DFT results

We ran PET-OMAD-S (machine-learned potential) on Sr4Al5Ga [Amm2] and found that its bulk modulus is 32 GPa.
We ran LDA on the (0 0 1) facet of Au₆Ag₅Cu [Immm] (18.2 Å thick layer) and found that its density of states within about 0.2 eV of the Fermi level is 0.300 states/eV per atom.
We ran GGA-PBEsol on In₂Al₃As₄Sb [Imm2] and found that its mean electron mass is 0.05 m_e.
We ran MS1 on Ge_Bi in Ba₂LuBiO₆ [C2/m] (1 of 4 replaced) and found that its net spin moment of the cell is 1 μB and its largest spin moment on one atom is 0.187 μB.
We ran WC on the (1 1 0) facet of TiVO₄ [Pmma] (7.9 Å thick layer) and found that its net moment is 0.15 μB/atom.
We ran HSE on the (110) surface of Sr4PbS5 [I4/m] (13.3 Å film) and found that its ionization energy is 4.33 eV.
When a neutral Se-on-Te antisite (site 1 of 2) in Zn8S3Se3Te2 [P3m1] (48-atom cell) is calculated with r²SCAN, the mean outward shift of the defect site's first shell of neighbours is -0.136 Å and the largest shift of a host atom is 0.139 Å.
When Va_Rh× (site 1 of 2) in Rh₄PtAl₅ [P4/mmm] (pure-element reservoirs, 40-atom supercell) is calculated with MACE-MPA-0 (machine-learned potential), the defect formation energy is 2.03 eV.
We ran MS-B86bl on the (101̄0) facet of WNi₃ [P6₃/mmc] (8.7 Å thick layer) and found that its density of states within about 0.2 eV of the Fermi level is 0.734 states/eV per atom.
We ran r²SCAN+SOC on Ga_Al in Pt₇Al [Fm3̄m] (1 of 4 replaced) and found that its density of states within about 0.4 eV of the Fermi level is 0.907 states/eV per atom.
We ran MS1 on a nanosheet of Bi₃SbGa₂Te₉ [Cm] (2 layers thick) (remark: doubtful) and found that its ionization energy is 4.95 eV.
When a (112̄0) slab of CaLa₂P (≈8-Å-thick layer with the outermost Ca substituted by Mg, indices in the ordered crystal's lattice basis) is calculated with HSE12s+SOC, the calculated band gap is 0.00 eV.
We ran M06-SX on SnS [P2₁/m] and found that its onset of strong absorption (10 per μm) is 1.801 eV, its reflectance at 589 nm is 48.57 %, its refractive index at 589 nm is 5.166, its extinction coefficient at 589 nm is 1.470, its refractive index at 193 nm is 1.322 and its extinction coefficient at 193 nm is 2.236. As measured, SnS (orthorhombic) has a refractive index of 3.6 (single crystal, infrared, extrapolated to zero wavelength, excluding lattice and free-carrier parts, infrared reflection).
We ran HSE on the (110) surface of WPt2Ni2 [C2/m] (9.5 Å film) and found that its work function is 5.05 eV.
When Sb_Cr in Cr₂Ir [Fd3̄m] (1 of 16 replaced) is calculated with vdW-DF-cx (remark: doubtful: it includes the strain energy of another functional's geometry), the substitution energy is 2.48 eV.
When Pb₂CdSeTe₂ [Imm2] is calculated with GGA-PBEsol, the density of states within about 0.2 eV of the Fermi level is 0.115 states/eV per atom.